Relaxed structures from a DFT study of interstitial O near the interface of amorphous HfO2 on amorphous In2O3

They can include metastable forms and reference structures, such as a clean host or a free molecule. Learned potentials proposed many of the starting structures, and made any amorphous part.

A periodic cell (Hf40In52O159), relaxed in r2SCAN:
251
Lattice="11 0 0 0 11 0 0 0 26.2338" pbc="T T T"
O 10.875 9.499 0.024
Hf 7.704 8.152 0.224
Hf 5.569 5.479 0.332
O 9.511 7.162 0.282
O 5.819 9.471 0.266
O 10.977 4.578 0.432
In 9.822 0.24 0.608
O 1.065 0.835 0.566
In 1.797 5.702 0.585
O 3.883 6.448 0.55
O 7.724 0.878 0.731
O 2.715 3.681 0.992
O 2.788 9.673 1.115
In 5.728 0.342 1.39
In 0.764 2.907 1.42
In 4.315 8.291 1.429
O 3.779 1.271 1.593
O 6.502 7.19 1.659
O 8.659 9.349 1.675
O 9.908 1.976 1.881
In 10.717 8.326 1.905
In 7.932 2.855 2.038
O 5.581 4.6 2.106
O 1.506 7.249 2.096
In 2.13 0.142 2.454
O 6.103 2.013 2.639
In 4.19 3.06 2.699
O 1.034 4.748 2.901
O 8.261 4.703 3.042
O 0.206 10.178 3.083
O 5.632 10.153 3.225
O 1.381 1.94 3.29
In 7.485 9.148 3.34
O 4.259 7.484 3.402
In 6.506 5.92 3.454
In 10.165 5.314 3.611
O 10.021 7.434 3.734
In 2.367 6.421 3.796
In 10.295 1.383 3.9
O 8.259 1.958 4.073
O 3.51 4.488 4.182
O 7.159 7.55 4.519
O 2.699 10.529 4.495
In 6.355 0.919 4.556
O 4.358 1.969 4.642
O 10.436 3.385 4.731
In 1.577 3.586 4.67
In 4.256 9.014 4.868
O 7.917 10.402 4.935
In 0.82 9.564 5.046
O 2.263 8.017 5.301
O 6.438 4.974 5.409
In 8.322 3.548 5.491
O 1.277 5.561 5.577
In 8.977 7.488 5.645
O 10.732 0.442 5.691
O 9.257 5.458 5.683
In 4.823 3.678 5.807
In 3.225 0.835 6.122
O 6.711 2.354 6.206
O 5.126 10.648 6.16
O 1.857 2.533 6.449
O 10.395 8.855 6.467
O 4.649 7.87 6.657
In 9.017 10.507 6.657
In 10.769 4.91 7.048
In 2.643 6.69 7.003
In 6.056 6.291 7.143
O 4.202 5.153 7.227
O 7.62 7.859 7.187
O 9.654 3.047 7.393
In 0.347 1.542 7.522
O 4.241 2.278 7.455
O 1.911 10.846 7.584
In 6.033 1.307 7.85
In 5.775 9.268 7.882
O 1.597 4.999 8.144
O 7.441 10.717 8.075
O 10.12 6.457 8.315
O 10.156 0.047 8.393
In 2.974 3.552 8.491
O 7.327 5.096 8.572
O 1.724 7.655 8.591
In 0.409 9.227 8.575
O 4.745 10.882 8.996
In 8.299 7.125 9.097
O 6.027 7.579 9.122
O 1.536 2.104 9.343
In 8.713 3.405 9.309
In 2.699 0.287 9.576
O 6.676 2.327 9.575
In 0.716 6.03 9.734
O 9.62 8.799 9.716
O 10.471 4.295 9.884
In 8.676 10.741 9.995
O 4.1 4.1 10.12
In 6.092 4.438 10.16
O 1.381 9.948 10.444
O 9.372 1.743 10.622
In 5.645 0.737 10.826
O 6.747 9.941 10.823
In 0.385 2.853 11.047
O 3.654 7.462 11.106
O 7.991 7.25 11.219
In 5.749 7.968 11.182
O 3.673 1.1 11.283
O 7.876 4.208 11.285
O 1.665 4.666 11.464
O 0.576 7.104 11.513
O 5.758 5.848 11.72
In 3.649 5.402 11.75
In 9.773 8.217 11.828
In 2.112 8.594 11.865
O 9.09 10.239 12.062
In 8.334 2.528 12.42
O 6.754 1.159 12.479
O 1.048 1.581 12.732
In 7.741 5.795 12.742
O 10.281 3.643 12.813
In 3.147 2.194 12.962
In 0.311 5.459 13.018
O 4.375 3.807 13.158
O 5.868 8.695 13.206
In 7.256 10.256 13.238
O 0.254 9.011 13.318
In 10.554 10.965 13.302
O 9.612 6.747 13.435
O 3.212 9.275 13.49
O 3.026 6.406 13.652
O 9.346 1.543 14.007
O 7.277 3.431 14.119
O 1.547 4.029 14.249
O 4.368 6.192 14.29
Hf 0.177 2.602 14.542
O 3.669 1.082 14.623
O 6.867 5.936 14.596
O 8.767 9.308 14.675
Hf 5.529 4.244 14.806
Hf 4.579 8.289 14.779
In 2.28 10.471 14.867
O 6.922 0.358 15.149
O 0.534 0.536 15.147
O 0.534 6.205 15.201
Hf 10.444 8.099 15.162
Hf 2.542 5.511 15.521
O 9.767 3.695 15.56
Hf 8.011 2.285 15.691
O 1.257 8.794 15.698
O 6.247 8.407 15.859
O 3.583 3.883 15.968
O 3.929 9.819 16.075
Hf 4.981 0.71 16.185
O 5.901 2.611 16.166
O 3.345 7.231 16.342
O 9.271 6.631 16.361
Hf 7.204 6.776 16.504
Hf 8.072 10.092 16.484
O 9.171 0.836 16.581
O 0.877 2.505 16.588
O 5.728 5.292 16.621
Hf 10.5 5.073 16.756
O 10.062 9.389 16.891
O 1.595 5.049 17.285
Hf 0.094 0.79 17.397
O 8.011 3.251 17.447
Hf 2.216 8.478 17.445
O 6.253 10.764 17.477
O 3.66 1.224 17.621
Hf 2.618 3.106 17.675
O 7.829 8.414 17.792
O 1.536 10.425 17.826
Hf 6.351 4.055 18.058
O 0.578 7.435 18.122
O 7.342 5.823 18.362
O 4.431 3.508 18.56
O 10.6 4.548 18.724
Hf 9.831 8.636 18.816
O 8.479 10.418 18.813
O 1.488 1.701 18.934
O 10.083 1.562 19.037
Hf 6.557 9.72 19.133
O 3.14 9.088 19.205
Hf 2.916 0.176 19.367
Hf 1.151 5.861 19.47
O 3.081 6.384 19.465
O 5.793 7.933 19.46
O 2.125 3.942 19.61
O 4.949 10.77 19.901
O 9.012 7.245 19.968
Hf 0.183 2.99 20.074
O 6.136 4.438 20.189
O 10.482 9.899 20.241
Hf 7.092 6.429 20.263
Hf 8.927 0.625 20.428
Hf 4.105 3.669 20.532
Hf 3.989 7.702 20.515
O 7.188 1.806 20.606
O 0.493 7.437 20.683
O 3.647 1.721 20.782
O 7.177 10.256 21.065
O 0.249 4.929 21.192
O 1.912 10.77 21.192
O 9.56 2.52 21.322
O 8.411 5.165 21.334
O 5.412 6.668 21.54
Hf 5.615 0.787 21.551
Hf 0.821 9.131 21.743
Hf 7.425 3.511 21.83
Hf 9.86 6.558 21.869
O 1.066 2.496 21.954
O 3.184 4.749 21.961
O 7.771 7.621 22.06
O 2.754 8.09 22.054
O 5.348 2.839 22.191
O 9.316 0.137 22.367
O 9.994 8.546 22.659
O 4.234 10.931 22.728
Hf 2.45 1.087 22.797
Hf 8.029 9.573 22.9
Hf 1.306 4.446 23.019
O 6.432 4.8 23.211
O 0.643 6.466 23.214
Hf 10.216 1.807 23.263
Hf 6.442 6.821 23.403
O 6.769 0.335 23.516
O 8.201 2.788 23.515
Hf 4.415 4.41 23.619
O 6.139 8.854 23.661
O 0.795 0.61 23.786
O 2.96 2.84 23.804
O 1.137 9.048 23.836
O 9.216 6.292 23.927
O 10.748 3.663 24.011
O 4.53 6.447 24.001
Hf 2.596 7.316 24.011
O 2.48 5.229 24.511
Hf 5.006 10.318 24.538
Hf 10.462 7.882 24.702
O 8.574 9.035 24.82
O 3.118 0.447 24.86
O 3.509 8.924 24.914
O 9.355 1.129 25.007
Hf 7.426 1.777 25.094
In 9.399 4.749 25.341
O 6.878 6.566 25.431
O 4.966 3.885 25.508
O 5.475 1.134 25.586
O 1.268 7.372 25.622
Hf 1.782 10.096 25.566
In 3.533 2.245 25.874
O 7.828 3.605 26.191

A periodic cell (Hf40In52O159), relaxed in r2SCAN:
251
Lattice="11 0 0 0 11 0 0 0 26.2338" pbc="T T T"
O 10.88 9.492 0.013
Hf 7.72 8.139 0.215
Hf 5.581 5.481 0.33
O 9.527 7.15 0.268
O 5.838 9.467 0.261
O 10.988 4.576 0.406
O 3.893 6.448 0.536
In 9.837 0.235 0.632
O 1.065 0.833 0.57
In 1.808 5.696 0.562
O 7.732 0.872 0.746
O 2.72 3.678 0.995
O 2.791 9.672 1.118
In 5.731 0.341 1.394
In 0.761 2.913 1.414
In 4.32 8.291 1.415
O 3.782 1.27 1.598
O 6.505 7.184 1.645
O 8.665 9.34 1.669
O 9.902 1.989 1.892
In 10.723 8.323 1.897
In 7.925 2.865 2.041
O 5.585 4.603 2.108
O 1.508 7.238 2.073
In 2.122 0.148 2.451
O 6.1 2.014 2.644
In 4.191 3.067 2.698
O 1.007 4.744 2.891
O 8.249 4.717 3.04
O 0.2 10.18 3.063
O 5.626 10.159 3.227
O 1.367 1.949 3.287
In 7.491 9.172 3.338
O 4.263 7.492 3.394
In 6.49 5.939 3.457
In 10.15 5.338 3.608
O 10.027 7.458 3.743
In 2.365 6.433 3.775
In 10.287 1.427 3.917
O 8.247 1.988 4.091
O 3.502 4.508 4.171
O 7.159 7.572 4.51
O 2.679 10.553 4.499
In 6.336 0.939 4.572
O 4.345 1.992 4.65
In 1.577 3.598 4.654
O 10.43 3.419 4.777
In 4.238 9.039 4.85
O 7.895 10.425 4.941
In 0.791 9.577 5.031
O 2.244 8.039 5.266
O 6.407 5 5.416
In 8.283 3.581 5.495
O 1.272 5.587 5.546
O 10.713 0.46 5.689
O 9.217 5.486 5.656
In 8.956 7.515 5.662
In 4.792 3.703 5.819
In 3.202 0.856 6.135
O 6.688 2.377 6.223
O 5.095 10.674 6.163
O 1.836 2.538 6.424
O 10.367 8.888 6.47
O 4.619 7.9 6.64
In 8.992 10.545 6.664
In 10.756 4.92 6.976
In 2.626 6.718 6.969
O 4.174 5.185 7.234
In 6.019 6.323 7.155
O 7.576 7.882 7.196
O 9.639 3.096 7.432
In 0.328 1.579 7.519
O 4.208 2.325 7.473
O 1.88 10.878 7.605
In 6.003 1.359 7.886
In 5.726 9.312 7.886
O 1.561 4.994 8.105
O 7.401 10.753 8.077
O 10.073 6.449 8.26
O 10.121 0.102 8.395
O 1.7 7.693 8.542
In 2.974 3.606 8.554
O 7.29 5.136 8.596
In 0.381 9.275 8.575
O 4.704 10.933 9.009
In 8.276 7.154 9.09
O 5.941 7.62 9.125
O 1.505 2.151 9.345
In 8.707 3.491 9.337
In 2.66 0.327 9.599
O 6.637 2.361 9.616
In 0.701 6.074 9.652
O 9.559 8.854 9.678
O 10.436 4.391 10.018
In 8.614 10.796 9.988
O 4.064 4.191 10.178
In 6.051 4.473 10.189
O 1.352 9.963 10.443
O 9.342 1.797 10.627
O 6.672 9.978 10.838
In 5.575 0.787 10.868
In 0.36 2.864 11.057
O 7.949 7.288 11.199
In 5.68 7.981 11.182
O 3.599 1.131 11.325
O 7.848 4.255 11.301
O 3.564 7.41 11.3
O 0.453 7.167 11.374
O 1.7 4.687 11.47
O 5.756 5.883 11.753
In 9.703 8.284 11.803
In 1.983 8.589 11.895
In 3.667 5.4 11.97
O 9.026 10.298 12.054
In 8.272 2.569 12.421
O 6.722 1.174 12.503
O 0.973 1.613 12.725
In 0.219 5.478 12.801
In 7.712 5.851 12.754
O 10.223 3.671 12.862
In 3.049 2.238 13.026
O 4.451 3.705 13.115
O 5.839 8.655 13.197
In 7.19 10.247 13.228
In 10.512 0.049 13.273
O 0.184 9.095 13.275
O 9.587 6.786 13.415
O 3.14 9.149 13.532
O 9.27 1.578 14.014
O 7.199 3.471 14.149
O 1.406 6.689 14.105
O 1.582 3.974 14.224
O 4.12 6.07 14.221
O 3.649 1.046 14.611
Hf 0.118 2.695 14.61
O 6.831 5.993 14.615
Hf 4.504 8.124 14.72
O 8.69 9.294 14.681
Hf 5.425 4.345 14.8
In 2.236 10.467 14.828
O 0.496 0.585 15.127
Hf 10.39 8.112 15.138
O 6.886 0.37 15.152
O 0.534 6.297 15.266
Hf 2.498 5.492 15.531
Hf 7.939 2.23 15.617
O 9.67 3.666 15.65
O 1.179 8.858 15.696
O 6.144 8.434 15.846
O 3.613 3.848 15.927
O 3.845 9.785 16.085
Hf 4.921 0.648 16.197
O 5.913 2.619 16.271
O 9.204 6.588 16.313
O 3.332 7.217 16.329
Hf 7.131 6.856 16.465
Hf 8.057 10.104 16.491
O 9.134 0.849 16.591
O 0.891 2.488 16.61
O 5.692 5.369 16.712
O 10.025 9.38 16.877
Hf 9.39 4.776 17.29
Hf 0.088 0.804 17.395
O 1.831 5.07 17.421
Hf 2.247 8.543 17.372
O 8.045 3.258 17.478
O 6.238 10.736 17.488
O 3.667 1.18 17.643
Hf 2.576 3.138 17.67
O 7.818 8.401 17.77
O 1.506 10.441 17.859
Hf 6.242 4.002 18.009
O 0.658 7.508 18.152
O 7.639 5.632 18.262
O 4.405 3.454 18.569
O 10.625 4.474 18.776
Hf 9.903 8.626 18.799
O 8.482 10.399 18.812
O 10.079 1.573 19.042
O 1.494 1.688 18.955
Hf 6.571 9.68 19.126
O 3.147 9.046 19.192
Hf 2.918 0.158 19.37
Hf 1.228 5.836 19.375
O 5.837 7.841 19.371
O 3.168 6.264 19.616
O 2.133 3.891 19.668
O 9.063 7.197 19.902
O 4.951 10.699 19.926
Hf 0.237 2.942 20.138
O 6.139 4.469 20.1
Hf 7.145 6.404 20.224
O 10.5 9.889 20.24
Hf 8.944 0.6 20.427
Hf 4.094 3.674 20.538
Hf 4.034 7.694 20.515
O 7.204 1.792 20.594
O 0.525 7.406 20.673
O 3.676 1.701 20.784
O 7.191 10.235 21.058
O 0.286 4.906 21.194
O 1.928 10.753 21.21
O 9.581 2.487 21.346
O 8.436 5.13 21.292
Hf 5.622 0.771 21.537
O 5.484 6.666 21.519
Hf 0.852 9.095 21.728
Hf 7.453 3.484 21.83
Hf 9.91 6.525 21.838
O 1.089 2.462 21.998
O 3.2 4.718 22.003
O 7.809 7.589 21.997
O 2.797 8.07 22.056
O 5.376 2.844 22.16
O 9.335 0.114 22.372
O 10.021 8.519 22.641
O 4.26 10.92 22.736
Hf 2.473 1.057 22.824
Hf 8.054 9.551 22.883
Hf 1.323 4.438 23.03
O 6.467 4.777 23.201
O 0.652 6.447 23.226
Hf 10.236 1.778 23.287
Hf 6.498 6.797 23.384
O 6.791 0.313 23.518
O 8.213 2.766 23.515
Hf 4.449 4.389 23.627
O 6.168 8.826 23.643
O 0.818 0.589 23.827
O 2.997 2.813 23.823
O 1.163 9.031 23.82
O 9.211 6.275 23.895
O 10.757 3.645 24.011
O 4.574 6.426 23.985
Hf 2.636 7.304 24.009
O 2.503 5.222 24.523
Hf 5.037 10.297 24.538
Hf 10.481 7.864 24.684
O 8.589 9.006 24.8
O 3.144 0.419 24.872
O 3.536 8.904 24.919
O 9.365 1.11 25.022
Hf 7.439 1.76 25.102
In 9.401 4.742 25.325
O 6.903 6.549 25.424
O 4.987 3.874 25.52
O 5.491 1.121 25.586
O 1.29 7.379 25.611
Hf 1.789 10.077 25.56
In 3.545 2.233 25.881
O 7.841 3.591 26.186

A periodic cell (Hf40In52O159, charge +2), relaxed in r2SCAN:
251
Lattice="11 0 0 0 11 0 0 0 26.2338" pbc="T T T"
O 10.879 9.486 0.025
Hf 7.707 8.155 0.205
Hf 5.627 5.432 0.328
O 9.52 7.148 0.277
O 5.85 9.471 0.258
O -0.001 4.571 0.419
In 1.854 5.66 0.485
O 3.935 6.415 0.533
In 9.81 0.225 0.611
O 1.07 0.797 0.58
O 7.715 0.898 0.739
O 2.711 3.659 1
O 2.78 9.591 1.175
In 5.727 0.331 1.391
In 0.756 2.878 1.396
In 4.382 8.262 1.402
O 3.771 1.243 1.593
O 6.523 7.186 1.661
O 8.662 9.361 1.66
O 9.902 1.97 1.88
In 10.697 8.318 1.9
In 7.918 2.847 2.042
O 5.583 4.574 2.114
O 1.44 7.118 2.074
In 2.128 0.121 2.469
O 6.093 1.991 2.654
In 4.184 3.038 2.696
O 0.975 4.731 2.91
O 8.212 4.669 3.124
O 0.214 10.141 3.084
O 5.617 10.12 3.211
O 1.363 1.934 3.281
In 7.491 9.139 3.324
O 4.275 7.439 3.384
In 6.431 5.941 3.463
In 10.123 5.338 3.613
O 9.963 7.444 3.716
In 2.39 6.396 3.778
In 10.285 1.378 3.9
O 8.256 1.94 4.072
O 3.48 4.483 4.164
O 7.111 7.566 4.526
O 2.689 10.515 4.498
In 6.332 0.901 4.553
O 4.319 1.97 4.635
O 10.424 3.396 4.745
In 1.57 3.564 4.662
In 4.253 9.009 4.829
O 7.896 10.386 4.935
In 0.803 9.554 5.064
O 2.247 7.999 5.248
In 8.251 3.588 5.419
O 6.379 4.989 5.404
O 1.258 5.552 5.54
In 8.918 7.502 5.64
O 10.704 0.42 5.681
O 9.222 5.475 5.678
In 4.781 3.672 5.812
In 3.2 0.825 6.121
O 5.118 10.661 6.137
O 6.676 2.372 6.168
O 1.821 2.506 6.427
O 10.357 8.83 6.48
O 4.611 7.878 6.626
In 8.986 10.505 6.663
In 2.626 6.671 6.948
In 10.753 4.867 6.977
In 6.005 6.298 7.126
O 4.167 5.153 7.237
O 7.57 7.849 7.206
O 4.205 2.288 7.448
O 9.632 3.051 7.391
In 0.315 1.528 7.51
O 1.867 10.817 7.554
In 6.007 1.304 7.797
In 5.728 9.277 7.864
O 1.559 4.939 8.088
O 7.402 10.715 8.079
O 10.117 0.051 8.396
O 10.049 6.32 8.369
In 2.955 3.534 8.543
O 1.637 7.613 8.501
O 7.27 5.117 8.554
In 0.351 9.225 8.576
O 4.697 10.897 8.938
In 8.222 7.111 9.104
O 5.912 7.596 9.123
O 1.497 2.07 9.331
In 8.675 3.427 9.279
In 2.654 0.234 9.549
O 6.632 2.35 9.516
In 0.761 5.984 9.687
O 9.511 8.818 9.676
O 10.451 4.275 9.942
In 8.606 10.757 10.005
In 6.022 4.45 10.125
O 4.051 4.076 10.185
O 1.367 9.866 10.389
O 9.303 1.741 10.59
In 5.567 0.825 10.743
O 6.612 9.989 10.844
In 0.352 2.738 11.054
O 7.826 4.226 11.22
O 7.87 7.253 11.203
In 5.636 7.946 11.175
O 3.602 1.024 11.264
O 3.513 7.37 11.265
O 1.673 4.679 11.374
O 0.392 7.117 11.352
O 5.702 5.832 11.721
In 9.641 8.239 11.769
In 3.632 5.345 11.939
In 1.921 8.536 11.916
O 8.901 10.228 12.14
O 6.619 1.268 12.444
In 8.272 2.552 12.362
In 7.642 5.756 12.738
O 1.05 1.649 12.765
O 10.209 3.622 12.756
In 0.235 5.424 12.775
In 3.104 2.118 12.952
O 4.379 3.684 13.145
In 6.99 10.318 13.127
O 5.766 8.654 13.19
O 0.152 9.014 13.209
O 9.507 6.68 13.352
O 3.06 9.062 13.587
In 10.165 10.758 13.718
O 9.246 1.592 13.979
O 7.182 3.578 14.066
O 1.504 4.052 14.165
O 3.999 6.075 14.174
O 1.069 6.665 14.231
Hf 0.146 2.645 14.544
O 3.665 0.974 14.588
O 6.719 6.06 14.577
Hf 4.481 8.094 14.746
Hf 5.363 4.37 14.804
Hf 10.493 7.773 14.939
O 8.963 9.283 14.856
In 2.198 10.427 14.853
O 6.918 0.333 15.095
O 0.49 0.559 15.155
Hf 2.369 5.539 15.414
O 9.645 3.658 15.523
Hf 7.938 2.31 15.557
O 1.013 8.818 15.789
O 3.521 3.929 15.944
O 6.125 8.421 15.871
O 3.825 9.764 16.094
Hf 4.949 0.634 16.158
O 5.893 2.645 16.187
O 9.234 6.561 16.156
O 3.219 7.223 16.295
Hf 7.168 6.876 16.445
Hf 8.149 10.182 16.55
O 9.123 0.969 16.553
O 0.915 2.512 16.565
O 0.544 5.406 16.552
O 5.704 5.397 16.702
Hf 9.522 4.785 17.2
O 10.184 9.833 17.215
Hf 0.083 0.779 17.432
O 8.067 3.312 17.401
Hf 2.247 8.569 17.427
O 6.256 10.734 17.449
O 1.682 5.174 17.452
O 3.699 1.241 17.604
Hf 2.618 3.044 17.64
O 7.975 8.431 17.712
O 1.657 10.503 17.803
Hf 6.293 4.048 17.999
O 7.698 5.684 18.223
O 0.649 7.586 18.27
O 4.421 3.526 18.532
O 10.6 4.511 18.845
Hf 9.94 8.698 18.891
O 8.405 10.473 18.867
O 1.498 1.685 18.952
O 10.078 1.591 19.057
Hf 6.54 9.724 19.135
O 3.194 9.063 19.207
O 5.866 7.865 19.346
Hf 2.937 0.175 19.381
Hf 1.152 5.906 19.517
O 2.128 3.935 19.594
O 3.114 6.304 19.598
O 9.081 7.227 19.947
O 4.965 10.782 19.893
Hf 0.236 2.968 20.123
O 6.17 4.503 20.069
Hf 7.182 6.429 20.193
O 10.489 9.962 20.319
Hf 8.914 0.664 20.457
Hf 4.09 3.724 20.503
Hf 4.042 7.689 20.523
O 7.19 1.845 20.608
O 3.678 1.756 20.757
O 0.509 7.47 20.769
O 7.145 10.272 21.087
O 0.286 4.952 21.238
O 1.955 10.78 21.196
O 8.426 5.18 21.33
O 9.576 2.538 21.352
Hf 5.612 0.825 21.54
O 5.506 6.669 21.489
Hf 7.446 3.532 21.846
Hf 0.854 9.167 21.795
Hf 9.876 6.582 21.902
O 1.091 2.511 21.991
O 3.179 4.742 21.987
O 7.812 7.638 22.014
O 2.808 8.101 22.056
O 5.36 2.901 22.151
O 9.285 0.171 22.397
O 10.016 8.575 22.698
O 4.252 10.962 22.732
Hf 2.455 1.093 22.824
Hf 8.038 9.591 22.905
Hf 1.315 4.455 23.049
O 6.462 4.803 23.225
Hf 10.22 1.818 23.288
O 0.644 6.477 23.28
Hf 6.49 6.823 23.372
O 6.774 0.355 23.54
O 8.199 2.808 23.529
Hf 4.444 4.409 23.609
O 6.16 8.853 23.649
O 0.785 0.597 23.762
O 2.979 2.836 23.83
O 9.195 6.31 23.926
O 4.557 6.451 23.931
O 1.188 9.052 23.852
O 10.75 3.676 24.035
Hf 2.647 7.331 24.007
O 2.507 5.243 24.537
Hf 5.027 10.324 24.529
Hf 10.484 7.891 24.715
O 8.586 9.048 24.827
O 3.111 0.417 24.874
O 3.556 8.907 24.946
O 9.355 1.162 25.034
Hf 7.418 1.791 25.102
In 9.391 4.773 25.354
O 6.88 6.576 25.419
O 4.979 3.869 25.499
O 5.47 1.132 25.595
O 1.316 7.412 25.642
Hf 1.813 10.046 25.617
In 3.543 2.229 25.875
O 7.797 3.654 26.215

A periodic cell (Hf40In52O159, charge +2), relaxed in r2SCAN:
251
Lattice="11 0 0 0 11 0 0 0 26.2338" pbc="T T T"
O 10.896 9.489 0.002
Hf 7.722 8.134 0.231
Hf 5.489 5.531 0.271
O 9.53 7.182 0.318
O 5.834 9.487 0.253
O 10.939 4.568 0.407
O 1.055 0.849 0.542
O 3.804 6.491 0.521
In 9.827 0.219 0.653
O 7.722 0.86 0.747
In 1.742 5.702 0.688
O 2.69 3.693 0.978
O 2.782 9.714 1.106
In 5.704 0.368 1.373
In 0.736 2.894 1.36
In 4.287 8.319 1.411
O 3.764 1.303 1.574
O 6.416 7.232 1.611
O 8.65 9.364 1.673
O 9.883 1.996 1.882
In 10.712 8.365 1.901
In 7.906 2.876 2.01
O 5.532 4.654 2.051
O 1.514 7.328 2.111
In 2.105 0.187 2.435
O 6.072 2.055 2.619
In 4.164 3.113 2.667
O 0.977 4.822 2.864
O 0.168 10.239 3.047
O 8.168 4.714 3.114
O 5.572 10.21 3.222
O 1.339 1.999 3.267
In 7.447 9.254 3.324
In 6.359 6.025 3.418
O 4.247 7.521 3.413
In 10.102 5.387 3.564
In 2.331 6.504 3.819
O 10.041 7.5 3.752
In 10.268 1.488 3.918
O 8.224 2.008 4.064
O 3.467 4.571 4.146
O 7.147 7.62 4.455
O 2.641 10.608 4.488
In 6.288 1.007 4.555
O 4.298 2.064 4.63
In 1.554 3.65 4.618
O 10.401 3.495 4.78
In 4.192 9.11 4.83
In 0.749 9.635 5.013
O 7.829 10.474 4.951
In 8.169 3.71 5.324
O 2.194 8.106 5.314
O 6.31 5.11 5.382
O 9.162 5.547 5.641
O 1.271 5.63 5.562
In 8.925 7.578 5.617
O 10.687 0.511 5.689
In 4.72 3.791 5.805
In 3.161 0.932 6.118
O 5.055 10.77 6.144
O 6.645 2.494 6.172
O 1.793 2.606 6.416
O 10.336 8.943 6.479
O 4.566 8.004 6.626
In 8.95 10.619 6.647
In 10.716 4.923 6.902
In 2.562 6.79 7.023
In 5.963 6.442 7.087
O 7.543 7.963 7.149
O 4.131 5.281 7.264
In 0.293 1.642 7.53
O 4.176 2.419 7.452
O 9.661 3.147 7.514
O 1.868 10.944 7.617
In 5.677 9.457 7.822
In 5.998 1.492 7.859
O 1.486 5.034 8.124
O 7.373 10.864 8.071
O 10.03 6.436 8.24
O 10.081 0.149 8.384
In 2.913 3.652 8.541
In 0.333 9.332 8.517
O 7.243 5.264 8.597
O 1.68 7.736 8.693
O 4.716 0.095 9.015
In 8.251 7.225 9.01
O 5.867 7.783 9.069
In 8.643 3.585 9.344
O 1.442 2.221 9.366
In 2.657 0.399 9.606
O 6.607 2.551 9.576
In 0.57 6.048 9.664
O 9.517 8.874 9.681
In 8.638 10.885 9.981
In 5.952 4.675 10.133
O 3.987 4.246 10.191
O 10.288 4.47 10.242
O 1.143 10.177 10.372
O 9.252 1.897 10.657
In 5.577 1.024 10.855
O 6.703 10.206 10.877
In 0.294 2.834 11.101
O 7.808 7.331 11.135
In 5.802 8.25 11.084
O 3.744 9.138 11.19
O 3.586 1.394 11.25
O 0.366 7.171 11.4
O 7.595 4.389 11.452
O 1.607 4.801 11.527
O 5.411 6.182 11.615
In 1.664 8.744 11.719
In 9.553 8.282 11.801
O 9.031 10.316 12.043
In 3.584 5.203 12.076
O 3.774 9.948 12.381
In 8.264 2.709 12.488
O 6.671 1.343 12.563
O 0.928 1.526 12.756
In 7.402 6.02 12.785
O 10.236 3.638 12.933
In 0.07 5.515 12.864
In 3.027 2.187 13.1
O 4.519 3.662 13.212
O 5.924 8.674 13.203
In 7.176 10.387 13.184
O 0.21 8.993 13.271
O 9.355 6.802 13.371
O 3.163 9.072 13.384
In 10.391 10.901 13.47
O 3.586 6.282 13.93
O 9.258 1.558 14.03
O 1.714 3.803 14.177
O 7.322 3.567 14.337
O 3.689 0.913 14.601
Hf 0.18 2.598 14.591
O 6.268 6.124 14.563
O 8.884 9.364 14.618
Hf 4.754 7.919 14.732
O 0.625 6.247 14.758
Hf 5.462 4.144 14.942
In 2.281 10.398 14.993
Hf 10.454 7.955 15.126
O 6.96 0.288 15.154
O 0.52 0.478 15.167
Hf 2.395 5.461 15.457
O 1.334 8.645 15.619
Hf 8.028 2.121 15.67
O 9.77 3.529 15.715
O 6.389 8.398 15.832
O 3.635 3.859 15.936
O 4.013 9.607 15.948
Hf 5.013 0.523 16.202
O 9.144 6.413 16.199
O 5.961 2.487 16.289
O 3.499 7.046 16.331
Hf 8.14 9.954 16.483
O 9.217 0.711 16.601
O 1.004 2.386 16.582
Hf 7.189 6.759 16.587
O 5.838 5.192 16.778
O 10.07 9.125 16.86
Hf 9.441 4.656 17.311
O 1.769 5.012 17.348
Hf 0.183 0.744 17.418
Hf 2.361 8.37 17.376
O 8.126 3.12 17.535
O 6.315 10.628 17.484
O 3.726 1.073 17.6
Hf 2.634 3.099 17.653
O 1.613 10.329 17.721
O 7.868 8.265 17.822
Hf 6.351 3.864 18.123
O 0.73 7.407 18.1
O 7.731 5.521 18.334
O 4.473 3.345 18.564
O 10.667 4.389 18.787
O 8.566 10.283 18.8
O 1.558 1.592 18.94
Hf 10.004 8.538 18.864
O 10.137 1.51 19.033
Hf 6.637 9.589 19.142
O 3.212 8.979 19.158
Hf 2.991 0.074 19.361
Hf 1.258 5.764 19.373
O 5.868 7.758 19.371
O 3.182 6.253 19.542
O 2.188 3.833 19.619
O 9.089 7.154 19.937
O 5.013 10.621 19.918
Hf 0.29 2.865 20.141
O 6.162 4.413 20.141
O 10.588 9.868 20.237
Hf 7.177 6.352 20.283
Hf 8.992 0.537 20.415
Hf 4.141 3.574 20.54
Hf 4.061 7.623 20.532
O 7.246 1.744 20.56
O 0.528 7.387 20.607
O 3.718 1.614 20.771
O 7.253 10.179 21.044
O 0.344 4.855 21.168
O 1.995 10.666 21.196
O 9.629 2.42 21.339
O 8.486 5.065 21.305
Hf 5.682 0.699 21.547
O 5.501 6.627 21.55
Hf 7.497 3.421 21.84
Hf 0.901 9.034 21.751
Hf 9.949 6.471 21.854
O 1.145 2.399 21.973
O 3.256 4.67 21.953
O 7.834 7.528 22.01
O 2.812 7.986 22.067
O 5.421 2.767 22.158
O 9.368 0.06 22.359
O 10.046 8.47 22.639
O 4.295 10.858 22.719
Hf 2.526 1.003 22.805
Hf 8.085 9.505 22.889
Hf 1.372 4.388 23.01
O 6.5 4.736 23.181
O 0.678 6.399 23.191
Hf 10.273 1.71 23.288
Hf 6.545 6.754 23.427
O 6.821 0.273 23.484
O 8.271 2.739 23.524
Hf 4.479 4.355 23.609
O 6.191 8.786 23.642
O 0.86 0.517 23.803
O 3.025 2.779 23.786
O 1.182 8.964 23.843
O 9.229 6.235 23.909
O 10.816 3.579 23.995
O 4.635 6.376 24.072
Hf 2.648 7.25 24.061
O 2.551 5.176 24.463
Hf 5.052 10.257 24.544
Hf 10.485 7.829 24.71
O 3.172 0.41 24.849
O 8.596 8.968 24.8
O 3.537 8.884 24.934
O 9.384 1.041 25.009
Hf 7.459 1.715 25.097
In 9.407 4.645 25.262
O 5.503 1.109 25.549
O 4.985 3.859 25.512
O 6.946 6.509 25.45
Hf 1.79 10.097 25.535
O 1.261 7.277 25.616
In 3.544 2.239 25.859
O 7.869 3.526 26.16
